compound	symmetry	case	functional	remark	result
Nb14WFe	No. 123	Va_{Nb}× (site 2 of 5), 32-atom cell, chemical potentials of the pure elements	DFT-PBEsol	-	formation enthalpy 2.30 eV
Ba3Au	No. 166	(11-20) facet, 6.9 Å slab	DFT-r2SCAN	-	surface formation energy 0.41 J m-2
TiV2Se6	No. 12	atomically thin sheet, N = 2 layers	r2SCAN+D3(BJ)	-	net magnetization 0.26 μB/atom
KAgReBr6	No. 149	-	DFT-r2SCAN	-	conduction-band effective mass 1.52 m_0
Ti5NbCo4	P4/mmm	(110) surface, 4.2 Å film	DFT-r2SCAN	doubtful	net magnetization 0.09 μB/atom
SrAg3Ga	No. 107	Ga_{i}×, 25-atom cell, chemical potentials of the pure elements	BEEF-vdW	doubtful: it includes the strain energy of another functional's geometry	formation enthalpy 0.88 eV
ZnIn3AsSe4	No. 1	Cd_{In} (site 2 of 3), substituted fraction x = 1/12	DFT-r2SCAN	-	energy of substitution 1.24 eV
alpha-dicobalt silicide	-	Au_{Co} (site 2 of 2), substituted fraction x = 1/16	DFT-r2SCAN	-	electronic density of states near the Fermi level (within about 0.4 eV) 0.554 states/eV per atom; spin polarisation in the vicinity of the Fermi level -29.83 %; net spin magnetisation per cell 11.35 μB; highest spin magnetic moment among all atomic sites 1.222 μB
WAlO4	No. 65	Ta_{W}, substituted fraction x = 1/4	DFT-r2SCAN	doubtful: the cell's symmetry or starting geometry may have kept it from a lower structure	electronic density of states near the Fermi level (within about 0.4 eV) 0.188 states/eV per atom
Nb6RuIn	Pm-3	Au substituting for Ru, 1 in 4	mBEEF	-	electronic density of states near the Fermi level (within about 0.4 eV) 0.875 states/eV per atom
Ba2CuO4	No. 139	(001) facet, 6.4 Å slab	DFT-PBEsol	-	vacuum work function 3.29 eV
Zr3SiGe2	C2/c	-	TPSS	-	electronic density of states near the Fermi level (within about 0.4 eV) 0.366 states/eV per atom
W4Ni3	No. 8	(010) facet, 4.0 Å slab	SOGGA	doubtful: the cell's symmetry or starting geometry may have kept it from a lower structure	vacuum work function 4.41 eV
kesterite Cu2ZnGeS4	I-4	Ta substituting for Ge, 1 in 4	DFT-r2SCAN	-	unit cell dimension a 5.309 Å; cell parameter along the c axis 10.62 Å; mean dopant–neighbour distance over the 4 closest atoms 2.343 Å; relative change in volume per atom 1.003 %
LaY3Te4	Cmmm	neutral La-on-Y antisite (site 1 of 2), 32-atom cell, from the pure elements	DFT-r2SCAN	-	formation enthalpy -0.35 eV
Fe11Si	No. 12	Co_{Fe} (site 1 of 5), substituted fraction x = 1/33	DFT-HSE06	doubtful: it includes the strain energy of another functional's geometry	energy of substitution -0.71 eV
Ru3Ga2Al	No. 65	(010) facet, 12.7 Å slab	DFT (LDA)	doubtful: it includes the strain energy of another functional's geometry	surface formation energy 2.20 J m-2
Ba3NiRu2Ir3Sb2As4	No. 1	-	r2SCAN+rVV10	doubtful: it includes the strain energy of another functional's geometry	ΔE_mix vs. F222 Ba3NiRu2Ir3As6 and F222 Ba3NiRu2Ir3Sb6 13.25 meV atom⁻¹
vanadium aluminum carbide MAX phase	No. 194	Bi_{V}, substituted fraction x = 1/16	vdW-DF	-	electronic density of states near the Fermi level (within about 0.4 eV) 0.614 states/eV per atom
Sb2SnSe5	No. 1	Va_{Se}× (site 2 of 5), 32-atom cell, chemical potentials of the pure elements	MACE-MPA-0+D3(BJ) (machine-learned potential)	-	formation enthalpy 1.09 eV
Mg2Cd5HgS8	No. 42	-	DFT-HSE06	-	theoretical energy gap 2.29 eV
CsAsH2	No. 8	(010) facet, 14.8 Å slab	WC	-	ionization potential (IP) 3.18 eV
ScGaAl	-	(001) slab, ≈8-Å-thick layer with the outermost Ga substituted by Cd, indices in the ordered crystal's lattice basis	DFT-PBEsol	-	vacuum work function 3.69 eV
ScHfSn	P4/nmm	(100) surface, 12.5 Å film	rev-vdW-DF2	doubtful: it includes the strain energy of another functional's geometry	surface formation energy 1.69 J m-2
MoMn2Al	No. 123	(110) facet, 6.2 Å slab	DFT-PBEsol	doubtful	net magnetization 0.65 μB/atom
InRhF6	No. 148	Mn_{Rh}, substituted fraction x = 1/4	DD-RSH-CAM	doubtful	theoretical largest Eg near the Fermi energy 6.698 eV; net spin magnetisation per cell 4 μB
Ag6Mo2O7F3Cl	No. 156	S_{O} (site 2 of 3), substituted fraction x = 1/14	DD-r2SCANH	-	theoretical largest Eg near the Fermi energy 3.005 eV; theoretical energy gap between occupied and unoccupied states 3.005 eV
BaAg2Bi2	P-1	Pb substituting for Ag (6-fold site), 1 in 12	DFT-HSE06	-	electronic density of states near the Fermi level (within about 0.4 eV) 0.263 states/eV per atom
BeNa2SiSe4	I-4	-	DFT-PBEsol	-	enthalpy of formation -0.81 eV/atom
Yb2Ni12P7	No. 174	Se_{P} (3-fold site), substituted fraction x = 1/14	DFT-PBEsol	doubtful: the average over energy may be far from the value at the Fermi level itself, and can even change the other way	electronic density of states near the Fermi level (within about 0.4 eV) 1.187 states/eV per atom
Y3CuZn2	No. 123	-	r2SCAN+SOC	-	electronic density of states near the Fermi level (within about 0.2 eV) 0.756 states/eV per atom
Zr5CoSb3	No. 193	Ir_{Co}, substituted fraction x = 1/4	DFT (LDA)	doubtful: it includes the strain energy of another functional's geometry	energy of substitution -0.49 eV